DFT results

Calculations on CrFeCl4 (Cm) (+2.4% biaxial strain in the (001) plane) with PBE yield a density of states within about 0.2 eV of the Fermi level of 0.586 states/eV per atom, a spin polarisation near the Fermi level of -62.28 % and a largest spin moment on one atom of 3.529 μB.